{"formula": "second transition state in the aqueous cleavage of the Si-N bond of SiF2-NH in the ring SiF2NH(SiH2NH) (a cluster model of silicon nitride) by OH⁻", "case": "3 further explicit waters, etchant at 1 mol/L, associative path; at this point: Si-N breaks and 2 H transfers", "xc": "ωB97M-V/SMD//B3LYP-D4", "Wiberg bond index of the Si–N bond to the leaving group": 0.46, "IAO charge on the central Si atom [e]": 1.89, "q_IAO(leaving N) [e]": -1.10}
{"formula": "third transition state in the aqueous cleavage of the Si-N bond of SiF3-N(SiH3)2 (a cluster model of silicon nitride) by acetic acid", "case": "3 further explicit waters, etchant at 1 mol/L, associative path; at this point: 2 H transfers", "xc": "ωB97M-V/SMD//B3LYP-D4", "Wiberg bond index of the Si–N bond to the leaving group": 0.60, "IAO charge on the central Si atom [e]": 1.97, "q_IAO(leaving N) [e]": -1.25}